Computed values

Within HSE12s, the (010) surface of Sr3Pd2Sn3 (space group C2/m) (7.0 Å film) is found to have a work function φ of 3.58 eV.
Within HSE, a neutral Nb-on-Zr antisite in ZrNbGa (space group P4/nmm) (24-atom cell) is found to have an average DOS within approximately ±0.4 eV of the Fermi level of 0.620 states/eV per atom.
A neutral La-on-Al antisite (4-fold site) in La2AuZn4Al3 (space group P-4m2) (30-atom cell, from the pure elements) was studied in GGA-PBEsol, where its formation enthalpy equals 0.94 eV.
Within r²SCAN, the tetragonal ZnPtRhTi(100) surface (space group #119) (10.0 Å thick) is found to have a work function φ of 4.59 eV.
Within r²SCAN, the monoclinic Zr<sub>6</sub>C<sub>3</sub>O<sub>2</sub>(110) surface (space group #12) (14.1 Å thick) is found to have a work function φ of 3.27 eV.
Within r²SCAN, Pb substituting for Ga (site 3 of 5) in Rh3Ga5 (space group P-1) (1 in 20) is found to have an average DOS within approximately ±0.4 eV of the Fermi level of 0.301 states/eV per atom.
Within DFT-LDA, the orthorhombic VCuK<sub>2</sub>Se<sub>4</sub>(100) surface (space group #70) (5.5 Å thick) is found to have a valence band maximum below the vacuum level of 4.07 eV.
Within TPSS, oxygen-site nitrogen (N<sub>O</sub>) in rutile-type RuO<sub>2</sub> (sublattice concentration 1/16) is found to have an average DOS within approximately ±0.4 eV of the Fermi level of 0.636 states/eV per atom.
Within PET-MAD-S 1.6 (machine-learned potential), the cubic RhNb<sub>3</sub>(110) surface (space group #225) (9.0 Å thick) is found to have a surface energy γ of 2.38 J m⁻².
Within HSE, the hexagonal Pt<sub>2</sub>YbB(11-20) surface (space group #180) (8.9 Å thick) is found to have a work function φ of 3.92 eV.
Within HISS, the trigonal SnAlBaH(11-20) surface (space group #156) (6.9 Å thick) is found to have a valence band maximum below the vacuum level of 4.14 eV.
Within WC, the (010) surface of La3PAs2 (space group Immm) (12.1 Å film) is found to have a work function φ of 3.52 eV.
Within GGA-PBEsol, orthorhombic IrCo<sub>3</sub>Mo<sub>4</sub> (space group #25) is found to have a cell volume per atom of 13.1 Å3/atom.
Within GGA-PBEsol, Co substituting for Fe in V3Fe (space group Pm-3n) (1 in 8) is found to have an average DOS within approximately ±0.4 eV of the Fermi level of 0.845 states/eV per atom.
Within HISS, the orthorhombic AuLaS<sub>2</sub>(001) surface (space group #51) (11.5 Å thick) is found to have a calculated VBM–CBM gap of 1.79 eV.
Within GGA-PBEsol, the (110) surface of TiAgAl2 (space group P4mm) (8.4 Å film) is found to have an average DOS within approximately ±0.2 eV of the Fermi level of 0.676 states/eV per atom.